crystal & space group & system & theory & remark & highest phonon wavenumber at q = 0 (without LO–TO splitting) [cm-1] \\
\hline
YNbSe4 & I41/a & - & MACE-MPA-0+D3(BJ) (machine-learned potential) & without LO-TO splitting & 217 \\
GePbC & I-4m2 & - & PET-OMAD-S (machine-learned potential) & without LO-TO splitting & 607 \\
C46H54Si2 & P-1 & at 2 GPa & PET-MAD-S 1.6+D3(BJ) (machine-learned potential) & without LO-TO splitting & 3227 \\
hcp Ru & P63/mmc & -1.6% biaxial strain in the (0001) plane & GFN1-xTB (tight binding) & without LO-TO splitting & 195 \\
Ir7In & Fm-3m & - & PBEsol & without LO-TO splitting & 233 \\
Cu$_3$WTi$_4$ & #123 & - & EAM (force field) & without LO-TO splitting & 254 \\
CoPbNaH$_6$ & #8 & - & MACE-MPA-0 (machine-learned potential) & doubtful: it relaxed to a cell whose proportions differ from the given one's by over 8%; without LO-TO splitting & 1812 \\
Cu$_3$AuPd & #15 & - & PBEsol & without LO-TO splitting & 236 \\
K2NaUBr6 & Fm-3m & - & PBEsol & without LO-TO splitting & 190 \\
Pt4Rh & I4/m & - & SevenNet-l3i5 (machine-learned potential) & without LO-TO splitting & 145 \\
Ag3Zn & Pm-3m & on the lattice of Ag3Hg & PET-OMAD-S (machine-learned potential) & without LO-TO splitting & 140 \\
Ga$_2$La & #191 & uniaxial ε_[1$\bar{1}$00] = +2%, ε$_⊥$ = 0 & SG4 & without LO-TO splitting & 241 \\
GaInCu$_2$S$_4$ & #121 & - & PET-OMAD-S (machine-learned potential) & without LO-TO splitting & 351 \\
CH$_3$N$_3$O$_2$S & #2 & - & PET-MAD-S 1.6+D3(BJ) (machine-learned potential) & without LO-TO splitting & 3163 \\
SnS$_2$ & - & freestanding sheet, -1.2% in-plane biaxial strain & PET-OMAD-S (machine-learned potential) & without LO-TO splitting & 360 \\
HfScAs & #129 & - & PET-OMAD-S (machine-learned potential) & without LO-TO splitting & 234 \\
TiBi2AlO6 & R3 & - & MACE-MPA-0 (machine-learned potential) & without LO-TO splitting & 594 \\
C$_6$Cl$_2$N$_2$S$_4$ & #14 & under 8 GPa pressure & r2SCAN+D3(BJ) & without LO-TO splitting & 1597 \\
GaNiW$_4$S$_8$ & #216 & - & PBEsol & without LO-TO splitting & 584 \\
Al$_3$In$_4$N$_7$ & #160 & - & PET-OMAD-S (machine-learned potential) & without LO-TO splitting & 647 \\
HgCd$_3$SSe$_3$ & #156 & - & PBEsol & without LO-TO splitting & 267 \\
Y2RuPt3Si4 & P-4m2 & - & PBEsol & without LO-TO splitting & 444 \\
NbHf$_4$N$_4$ & #87 & - & PET-MAD-S 1.6 (machine-learned potential) & without LO-TO splitting & 534 \\
Hf2ZrSiSe8 & P-42m & - & PBEsol & without LO-TO splitting & 356 \\
SnSSe & #186 & (0001) in-plane biaxial strain of +3% & rev-vdW-DF2 & without LO-TO splitting & 289 \\
SrMg3SnN4 & Cm & - & PBEsol & without LO-TO splitting & 698 \\
Cu$_2$TeI$_6$ & #148 & - & optB88-vdW & without LO-TO splitting & 181 \\
Mo2CrTaN4 & P-3m1 & - & MACE-MPA-0 (machine-learned potential) & without LO-TO splitting & 575 \\
ZnPd$_2$RuSc$_4$ & #166 & - & HSE06 & without LO-TO splitting & 258 \\
V$_6$Ti$_2$SiGe$_3$ & #5 & - & MACE-MPA-0 (machine-learned potential) & without LO-TO splitting & 344 \\
Sr$_2$TeSe$_2$ & #139 & - & SG4 & without LO-TO splitting & 172 \\
NiV & #129 & - & PET-OMat-S (machine-learned potential) & without LO-TO splitting & 315 \\